Computed values

We ran r²SCAN on Hf4Co7Si6 (Im-3m) and found that its interband ε2 (0.5 eV) is 2.2, its interband ε2 (0.75 eV) is 2.3, its interband ε2 (1 eV) is 25, its interband ε2 (1.25 eV) is 22, its interband ε2 (1.5 eV) is 40 and its interband ε2 (2 eV) is 28.
We ran r²SCAN on Au8In2Al3 (Cmmm) and found that its states at the Fermi level per eV per atom of its element (Au 5d) is 0.087, its states at the Fermi level per eV per atom of its element (In 5s) is 0.12, its states at the Fermi level per eV per atom of its element (In 5p) is 0.46 and its states at the Fermi level per eV per atom of its element (Al 3p) is 0.31.
When ZnInON (Pca21) is calculated with r²SCAN, the energy above hull is 33 meV/atom, the cohesive energy is 3.71 eV/atom and the density is 6.38 g/cm³.
When K3Sm2HoTe6 (C2/m) is calculated with r2SCAN+rVV10 shifted to the HSE06 gap (remark: 4f levels left out), the theoretical onset above band gap is 0.90 eV, the onset of direct absorption at 10 per μm is 2.88 eV, the direct absorption at 589 nm is 0.00 per μm and the efficiency of an ideal solar cell 0.5 μm thick by direct absorption is 4.7 %.
When Nb3Mn8Ru (P3m1) is calculated with r²SCAN, the plasma frequency is 0.89 eV, the rms Fermi velocity is 0.93 ×10⁵ m/s, the resistivity times mean free path is 63.0 ×10⁻¹⁶ Ω m², the lowest plasma frequency is 0.85 eV, the highest plasma frequency is 0.97 eV and the resistivity times mean free path along best axis is 52.1 ×10⁻¹⁶ Ω m².
We ran r²SCAN on Ca5Ti2N6 (P-1) and found that its mean Bader basin volume (Ca) is 13.1 Å³, its mean Bader basin volume (Ti) is 8.9 Å³ and its mean Bader basin volume (N) is 18.6 Å³.
When Ruddlesden–Popper Ba3Sn2O7 is calculated with r2SCAN+SOC, the valence spin splitting is 0.00 meV, the valence spin splitting coefficient α is 0.00 eV Å, the conduction spin splitting is 0.00 meV and the conduction spin splitting coefficient α is 0.00 eV Å.
We ran r²SCAN on La2Cu3AuGe4 (P-4m2) and found that its states at Fermi level with spin-orbit coupling is 0.32 per eV per atom.